Computed values

| Formula | Symmetry | System | Theory | Remark | Result |
|---|---|---|---|---|---|
| KO8S2V | R-3 | point defect S_{i} (q = 0), 36-atom simulation cell | HSE06 | - | calculated ε(lowest unoccupied) − ε(highest occupied) 1.790 eV; net μ_spin per cell 6 μB; maximum local spin moment 1.663 μB |
| SrCuAsF | P4/nmm | - | MS1 | doubtful: it includes the strain energy of another functional's geometry | enthalpy of formation -1.80 eV/atom |